First-principles data

With r2SCAN, we obtain for BaIO6Sc [P312, No. 149] a field gradient Vzz (Ba) of -9.95 ×10²¹ V/m², a field gradient's asymmetry (Ba) of 0.00, a quadrupole coupling size (Ba) of 56.8 MHz, a highest NQR line (Ba) of 28.4 MHz, a field gradient Vzz (Sc) of 3.07 ×10²¹ V/m² and a field gradient's asymmetry (Sc) of 0.00.
With r2SCAN, we obtain for K2NaCo(CN)6 [P21/c] a field gradient Vzz (K) of -1.10 ×10²¹ V/m², a field gradient's asymmetry (K) of 0.88, a quadrupole coupling size (K) of 1.60 MHz, a highest NQR line (K) of 0.896 MHz, a field gradient Vzz (Na) of -0.169 ×10²¹ V/m² and a field gradient's asymmetry (Na) of 0.29.
Calculations on Ga2PtRhTi2 [P-6m2, No. 187] with r2SCAN yield a field gradient Vzz (Ti) of -2.34 ×10²¹ V/m², a field gradient's asymmetry (Ti) of 0.01, a quadrupole coupling size (Ti) of 14.0 MHz, a highest NQR line (Ti) of 2.99 MHz, a field gradient Vzz (Rh) of 10.9 ×10²¹ V/m² and a field gradient's asymmetry (Rh) of 0.01.
Calculations on SrCaAs2 [P-62m] with r2SCAN+rVV10 yield a field gradient Vzz (Sr) of -2.26 ×10²¹ V/m², a field gradient's asymmetry (Sr) of 0.12, a quadrupole coupling size (Sr) of 16.7 MHz, a highest NQR line (Sr) of 2.78 MHz, a field gradient Vzz (Ca) of -0.94 ×10²¹ V/m² and a field gradient's asymmetry (Ca) of 0.17.
Calculations on BaInSnSr [Amm2, No. 38] with r2SCAN yield a field gradient Vzz (Sn) of 8.32 ×10²¹ V/m² and a field gradient's asymmetry (Sn) of 0.66.
Calculations on InMg3Pt [Pmmn, No. 59] with r2SCAN yield a field gradient Vzz (In) of 12.7 ×10²¹ V/m², a field gradient's asymmetry (In) of 0.50, a quadrupole coupling size (In) of 237 MHz and a highest NQR line (In) of 38.7 MHz.
With r2SCAN, we obtain for GeNb3S6 [P63/mcm, No. 193] a field gradient Vzz (Ge) of 0.39 ×10²¹ V/m², a field gradient's asymmetry (Ge) of 0.00, a quadrupole coupling size (Ge) of 1.86 MHz, a highest NQR line (Ge) of 0.311 MHz, a field gradient Vzz (S) of 3.65 ×10²¹ V/m² and a field gradient's asymmetry (S) of 0.60.
With r2SCAN, we obtain for Cu2MgSe2 [R-3m, No. 166] a field gradient Vzz (Cu) of 0.64 ×10²¹ V/m², a field gradient's asymmetry (Cu) of 0.00, a quadrupole coupling size (Cu) of 3.39 MHz, a highest NQR line (Cu) of 1.69 MHz, a field gradient Vzz (Mg) of -0.94 ×10²¹ V/m² and a field gradient's asymmetry (Mg) of 0.00.